{"compound": "Sc₆AsP₃", "space_group": "P2₁/m", "method": "r2SCAN", "nearest neighbours (Sc–P) [Å]": 2.52, "nearest neighbours (Sc–As) [Å]": 2.79}
{"compound": "Y₂RuAl₃", "space_group": "P6₃/mmc", "method": "r2SCAN", "nearest neighbours (Al–Al) [Å]": 2.67, "nearest neighbours (Ru–Al) [Å]": 2.68, "nearest neighbours (Y–Al) [Å]": 3.13}
{"compound": "CuMnWO₆", "space_group": "P4₂nm", "method": "r2SCAN+U", "nearest neighbours (Mn–O) [Å]": 1.89, "nearest neighbours (W–O) [Å]": 1.91, "nearest neighbours (Cu–O) [Å]": 1.98}
{"compound": "Co₂Zn₂Ge", "space_group": "P3̄m1", "method": "r2SCAN", "nearest neighbours (Co–Ge) [Å]": 2.36, "nearest neighbours (Co–Zn) [Å]": 2.49}
{"compound": "NaY₃Te₄", "space_group": "Cmmm", "method": "r2SCAN+rVV10", "nearest neighbours (Na–Te) [Å]": 3.08, "nearest neighbours (Y–Te) [Å]": 3.08}
{"compound": "NaGaAs", "space_group": "C2/m", "method": "r2SCAN", "nearest neighbours (Ga–Ga) [Å]": 2.50, "nearest neighbours (Ga–As) [Å]": 2.52, "nearest neighbours (Na–As) [Å]": 2.93}
{"compound": "K₅H₄Cl", "space_group": "R3̄m", "method": "r2SCAN", "nearest neighbours (K–H) [Å]": 2.87, "nearest neighbours (K–Cl) [Å]": 3.07}
{"compound": "Tl₃Pu₂Br₈", "space_group": "C2/m", "method": "r2SCAN+rVV10", "nearest neighbours (Pu–Br) [Å]": 2.87, "nearest neighbours (Tl–Br) [Å]": 3.22}
{"compound": "Y2ScB6", "space_group": "Pbam", "method": "r2SCAN", "nearest neighbours (B–B) [Å]": 1.75, "nearest neighbours (Sc–B) [Å]": 2.46, "nearest neighbours (Y–B) [Å]": 2.67}
{"compound": "Rb₃MgCd₂Cl₉", "space_group": "P3̄m1", "method": "r2SCAN+rVV10", "nearest neighbours (Mg–Cl) [Å]": 2.48, "nearest neighbours (Cd–Cl) [Å]": 2.59, "nearest neighbours (Rb–Cl) [Å]": 3.60}
{"compound": "C₁₀H₁₀AuCl₅N₂", "space_group": "Ibam", "method": "r2SCAN+rVV10", "nearest neighbours (N–H) [Å]": 1.05, "nearest neighbours (H–C) [Å]": 1.08, "nearest neighbours (C–C) [Å]": 1.38, "nearest neighbours (H–Cl) [Å]": 1.95, "nearest neighbours (Au–Cl) [Å]": 2.30}
{"compound": "C₇H₁₄ClN₁₀O₆Pr", "space_group": "P1̄", "method": "r2SCAN+rVV10", "nearest neighbours (H–Cl) [Å]": 2.15, "nearest neighbours (Pr–O) [Å]": 2.40}
{"compound": "Sr₂InPuO₆", "space_group": "P2₁/c", "method": "r2SCAN+U", "nearest neighbours (Pu–O) [Å]": 2.14, "nearest neighbours (In–O) [Å]": 2.17, "nearest neighbours (Sr–O) [Å]": 2.51}
{"compound": "La₂AgSi₃", "space_group": "Fmmm", "method": "r2SCAN", "nearest neighbours (Si–Si) [Å]": 2.37, "nearest neighbours (Ag–Si) [Å]": 2.47, "nearest neighbours (La–Si) [Å]": 3.21, "nearest neighbours (La–Ag) [Å]": 3.30}
{"compound": "Nb₂NiPd₉", "space_group": "P4/mmm", "method": "r2SCAN", "nearest neighbours (Nb–Pd) [Å]": 2.67, "nearest neighbours (Pd–Pd) [Å]": 2.75, "nearest neighbours (Ni–Pd) [Å]": 2.77}
{"compound": "SrIn₂Se₄", "space_group": "Fddd", "method": "r2SCAN+rVV10", "nearest neighbours (In–Se) [Å]": 2.55, "nearest neighbours (Sr–Se) [Å]": 3.21}
{"compound": "YRhCu₄", "space_group": "Cmmm", "method": "r2SCAN", "nearest neighbours (Cu–Cu) [Å]": 2.42, "nearest neighbours (Rh–Cu) [Å]": 2.57, "nearest neighbours (Y–Cu) [Å]": 2.91}
{"compound": "TlAuUSe3", "space_group": "Cmcm", "method": "r2SCAN+rVV10", "nearest neighbours (Au–Se) [Å]": 2.55, "nearest neighbours (U–Se) [Å]": 2.86, "nearest neighbours (Tl–Se) [Å]": 3.35}
{"compound": "FrK₃Te₂", "space_group": "Pmc2₁", "method": "r2SCAN+rVV10", "nearest neighbours (K–Te) [Å]": 3.37, "nearest neighbours (Fr–Te) [Å]": 3.84}
{"compound": "Ti₂Ni₂Sb", "space_group": "P4/mbm", "method": "r2SCAN", "nearest neighbours (Ni–Ni) [Å]": 2.37, "nearest neighbours (Ti–Ni) [Å]": 2.59, "nearest neighbours (Ni–Sb) [Å]": 2.60}
{"compound": "Li₂MgVF₆", "space_group": "R3", "method": "r2SCAN+U", "nearest neighbours (Li–F) [Å]": 1.89, "nearest neighbours (Mg–F) [Å]": 1.97, "nearest neighbours (V–F) [Å]": 2.08}
{"compound": "La₂Ni₃IrGe₄", "space_group": "P4mm", "method": "r2SCAN", "nearest neighbours (Ni–Ge) [Å]": 2.42, "nearest neighbours (Ir–Ge) [Å]": 2.50, "nearest neighbours (La–Ge) [Å]": 3.17, "nearest neighbours (La–Ni) [Å]": 3.20}
{"compound": "Tl₂PuI₂Br₄", "space_group": "Immm", "method": "r2SCAN+rVV10", "nearest neighbours (Pu–Br) [Å]": 2.73, "nearest neighbours (Pu–I) [Å]": 3.00, "nearest neighbours (Tl–Br) [Å]": 3.44}
{"compound": "TaNi₁₂In₃", "space_group": "P4/mmm", "method": "r2SCAN", "nearest neighbours (Ni–Ni) [Å]": 2.54, "nearest neighbours (Ta–Ni) [Å]": 2.54, "nearest neighbours (Ni–In) [Å]": 2.60}
{"compound": "MgV₃O₄F₄", "space_group": "Pm", "method": "r2SCAN+U", "nearest neighbours (V–O) [Å]": 1.85, "nearest neighbours (Mg–F) [Å]": 1.97}
{"compound": "Rb₃AsF₆", "space_group": "R3", "method": "r2SCAN", "nearest neighbours (As–F) [Å]": 1.88, "nearest neighbours (Rb–F) [Å]": 2.68}
{"compound": "Cs2Rb3IO6", "space_group": "C2/m", "method": "r2SCAN", "nearest neighbours (I–O) [Å]": 1.91, "nearest neighbours (Rb–O) [Å]": 2.78, "nearest neighbours (Cs–O) [Å]": 2.89}
{"compound": "HfMn₃B₂", "space_group": "P6/mmm", "method": "r2SCAN", "nearest neighbours (Mn–B) [Å]": 2.12, "nearest neighbours (Hf–B) [Å]": 2.89}
{"compound": "Co₃Ge", "space_group": "Cmcm", "method": "r2SCAN", "nearest neighbours (Co–Co) [Å]": 2.39, "nearest neighbours (Co–Ge) [Å]": 2.39}
{"compound": "Ba₃Ir₂Si₄", "space_group": "C2/m", "method": "r2SCAN", "nearest neighbours (Ir–Si) [Å]": 2.39, "nearest neighbours (Ba–Si) [Å]": 3.34}
{"compound": "ScCoIn", "space_group": "Cmcm", "method": "r2SCAN", "nearest neighbours (Sc–Co) [Å]": 2.65, "nearest neighbours (Co–In) [Å]": 2.66}
{"compound": "CuTeF₆", "space_group": "P1̄", "method": "r2SCAN", "nearest neighbours (Cu–F) [Å]": 1.94, "nearest neighbours (Te–F) [Å]": 2.03}